Calculated properties

formula, case, functional, remark, result
clean Ru(0001) surface, "tricarbonyl(1,3-cyclohexadiene)ruthenium adsorbed on a full inhibitor layer of bis(dimethylamino)dimethylsilane (bound by SiMe2(NMe2)2 → SiC6H17N2* + ½ H2; 1.9 per nm²), simulation cell cross-section 1.57 nm²", transition-state theory on optB88-vdW//r²SCAN+rVV10, not checked against measurements; it binds more strongly between the inhibitors; with estimated vibrations, "log10[k_des,mol (s⁻¹)] at 150 °C 10.8; log10[k_des,mol (s⁻¹)] at 250 °C 12.2"
amorphous SiO2 with 4.1 OH per nm², "(cyclopentadienyl)trimethoxohafnium adsorbed on a full inhibitor layer of (dimethylamino)trimethylsilane (bound by SiMe3(NMe2) + H* → SiC3H9* + C2H7N; 2.8 per nm²), less one molecule per cell,, 1.45 nm² cell", transition-state theory on rev-vdW-DF2//r²SCAN+rVV10, not checked against measurements; one patch of a glass that a learned potential made; the slab has a lower form; with estimated vibrations, "log10[k_des,mol (s⁻¹)] at 150 °C 12.5"
amorphous HfO2 with 6.7 OH per nm², "bis(cyclopentadienyl)dimethylhafnium adsorbed on a full inhibitor layer of acetylacetone (enol) (bound by Hacac + OH* → C5H7O2* + H2O; 3.3 per nm²), 1.19 nm² cell", transition-state theory on rev-vdW-DF2//r²SCAN+rVV10, not checked against measurements; one patch of a glass that a learned potential made; with estimated vibrations, "log10[k_des,mol (s⁻¹)] at 150 °C 12.4"
amorphous Al2O3 with 7.2 OH per nm², "MoO2Cl2 adsorbed on a full inhibitor layer of chlorotrimethylsilane (bound by SiMe3Cl + H* → SiC3H9* + HCl; 2.7 per nm²), 1.11 nm² cell", transition-state theory on optB88-vdW//r²SCAN+rVV10, not checked against measurements; one patch of a glass that a learned potential made; the slab has a lower form; with estimated vibrations, "log10[k_des,mol (s⁻¹)] at 250 °C 11.6; log10[k_des,mol (s⁻¹)] at 400 °C 13.1"
clean W(110) surface, "(tert-butylimido)tris(dimethylamido)tantalum adsorbed on a full inhibitor layer of (dimethylamino)trimethylsilane (bound by SiMe3(NMe2) → SiC5H14N* + ½ H2; 2.0 per nm²), simulation cell cross-section 1.48 nm²", transition-state theory on r²SCAN+rVV10, not checked against measurements; with estimated vibrations, "log10[k_des,mol (s⁻¹)] at 150 °C 12.3"
"Ge(100)-(2×1), with one H on each dimer atom", "GeCl4 adsorbed, 1.28 nm² cell", transition-state theory on ωB97M-V//r²SCAN+rVV10, not checked against measurements, "log10[k_des,mol (s⁻¹)] at 150 °C 11.3; log10[k_des,mol (s⁻¹)] at 250 °C 12.2; log10[k_des,mol (s⁻¹)] at 350 °C 12.8; log10[k_des,mol (s⁻¹)] at 450 °C 13.1"
amorphous Ta2O5 with 4.7 OH per nm², "tricarbonyl(trimethylenemethane)ruthenium adsorbed on a full inhibitor layer of bis(dimethylamino)dimethylsilane (bound by SiMe2(NMe2)2 + H* → SiC4H12N* + C2H7N; 3.1 per nm²), less one molecule per cell,, 1.27 nm² cell", transition-state theory on ωB97M-V//r²SCAN+rVV10, not checked against measurements; one patch of a glass that a learned potential made; the slab has a lower form; with estimated vibrations, "log10[k_des,mol (s⁻¹)] at 150 °C 12.2"
"Si(100)-(2×1), with one Cl on each dimer atom", "SnCl4 adsorbed, 1.18 nm² cell", transition-state theory on ωB97M-V//r²SCAN+rVV10, not checked against measurements, "log10[k_des,mol (s⁻¹)] at 150 °C 12.9"
clean Mo(110) surface, "Mo(CO)6 adsorbed on a full inhibitor layer of C6H6 (bound by C6H6 → C6H5* + ½ H2; 2.6 per nm²), simulation cell cross-section 1.54 nm²", transition-state theory on rev-vdW-DF2//r²SCAN+rVV10, not checked against measurements; it binds more strongly between the inhibitors; with estimated vibrations, "log10[k_des,mol (s⁻¹)] at 150 °C 12.5"
clean TiN(100), "bis(ethylcyclopentadienyl)ruthenium adsorbed on a full inhibitor layer of methanethiol (bound by MeSH → CH3S* + ½ H2; 6.2 per nm²), less one molecule per cell,, simulation cell cross-section 1.78 nm²", transition-state theory on rev-vdW-DF2//r²SCAN+rVV10, not checked against measurements; with estimated vibrations, "log10[k_des,mol (s⁻¹)] at 150 °C 12.5"
(0001) face of 4H-SiC with a single OH on every outermost silicon, "Mo(CO)6 adsorbed, simulation cell cross-section 0.98 nm²", transition-state theory on HSE06-D3(BJ)//r²SCAN+rVV10, not checked against measurements; on the hexagonally stacked one of this polytype's two terraces, "log10[k_des,mol (s⁻¹)] at 150 °C 12.6"
2×1 reconstruction of the Si0.5Ge0.5 (100) surface terminated with one hydrogen per dimerized atom, "tricarbonyl(trimethylenemethane)ruthenium adsorbed, simulation cell cross-section 1.22 nm²", transition-state theory on HSE06-D3(BJ)//r²SCAN+rVV10, not checked against measurements; one random arrangement of the alloy, "log10[k_des,mol (s⁻¹)] at 150 °C 11.6; log10[k_des,mol (s⁻¹)] at 250 °C 12.6"
clean Cu(111) surface, "tricarbonyl(trimethylenemethane)ruthenium adsorbed on a full inhibitor layer of butanethiol (bound by BuSH → C4H9S* + ½ H2; 6.1 per nm²), less one molecule per cell,, simulation cell cross-section 1.48 nm²", transition-state theory on r²SCAN+rVV10, not checked against measurements; with estimated vibrations, "log10[k_des,mol (s⁻¹)] at 150 °C 12.2"
"hydroxylated monoclinic ZrO2(-111), with 4.5 bridging OH per nm²", "tetrakis(dimethylamido)molybdenum adsorbed, 1.33 nm² cell", transition-state theory on rev-vdW-DF2//r²SCAN+rVV10, not checked against measurements; includes a rearrangement of the surface, "log10[k_des,mol (s⁻¹)] at 150 °C 12.7"
β-Si3N4(0001) with 6.0 OH/nm² and 6.0 NH/nm², "tetrakis(dimethylamido)hafnium adsorbed, simulation cell cross-section 1.50 nm²", transition-state theory on rev-vdW-DF2//r²SCAN+rVV10, not checked against measurements; the slab has a lower form, "log10[k_des,mol (s⁻¹)] at 150 °C 11.4"
amorphous TiO2 surface with 4.1 OH groups per nm² after bis(ethylcyclopentadienyl)ruthenium reacts with O-H* to form O-Ru(EtCp)* and release ethylcyclopentadiene, "H2 adsorbed, simulation cell cross-section 1.46 nm²", transition-state theory on r²SCAN+rVV10, not checked against measurements; includes a rearrangement of the surface; one patch of a glass that a learned potential made; the adsorbed molecule has a nearly broken bond, "log10[k_des,mol (s⁻¹)] at 150 °C 12.6"
clean Co(0001) surface, "HfCl4 adsorbed on a full inhibitor layer of acetylacetone (enol) (bound by Hacac → C5H7O2* + ½ H2; 2.7 per nm²), simulation cell cross-section 1.47 nm²", transition-state theory on r²SCAN+rVV10, not checked against measurements; with estimated vibrations, "log10[k_des,mol (s⁻¹)] at 150 °C 12.5"